First-principles data

## La2Ni3CuGe4 in P-4m2
r²SCAN results
DOS at the Fermi level: 0.48 per eV per atom

## PdPt4Zn5 in P4/mmm
r²SCAN results
plasma energy ħω_p: 7.24 eV
square root of the mean-square Fermi velocity: 11.8 ×10⁵ m/s
ρ·λ: 11.8 ×10⁻¹⁶ Ω m²
minimum unscreened plasma frequency: 6.78 eV
maximum plasma frequency: 8.09 eV
electrical resistivity times electron mean free path (ρ·λ) for transport along the best axis: 10.0 ×10⁻¹⁶ Ω m²

## Zr2Pt2Ga in C2/c
r²SCAN results
DOS at the Fermi level: 0.85 per eV per atom

## Hg2SeO2F2 in P2/c
r2SCAN+rVV10 results
main component Vzz of the EFG tensor at F: 12.0 ×10²¹ V/m²
ηQ(F): 0.23